| Formula | System | Theory | Remark | C–H bond length in the adsorbate [Å] | C–Si bond length in the adsorbate [Å] | Maximum Si-H bond length within the adsorbate [Å] |
|---|---|---|---|---|---|---|
| SiH3CH3* on acac-precovered Si-terminated CoSi2(111) (3.4 acac per nm²) | 1.49 nm² cell, acac: acetylacetonate | rev-vdW-DF2 | the surface itself rearranges; the layer has a lower arrangement that the search missed | 1.10 | 1.88 | 1.50 |
| SiH3CH3 adsorbed on Si-terminated PtSi(011) (axes b < a < c) precovered with 3.8 CH3 per nm² | cell cross-section 1.58 nm^2 | rev-vdW-DF2 | - | 1.10 | 1.88 | 1.50 |